First-principles data

At the rev-vdW-DF2 level, SiH3N(CH3)2 adsorbed on Si-terminated C54-TiSi2(111) precovered with 17.6 Ti per nm² (1.36 nm² cell) (remark: the program warned about an electronic state; an adsorbed state may be short-lived; it may split as it lands) shows a closest N(ads)–Ti(surf) contact of 2.15 Å, a closest Si(ads)–Ti(surf) contact of 2.59 Å, a closest H(ads)–Ti(surf) contact of 1.97 Å, a d$_{max}$(C-N) within the adsorbate of 1.47 Å, a N–Si bond length in the adsorbate of 1.93 Å and a d$_{max}$(Si-H) within the adsorbate of 1.81 Å.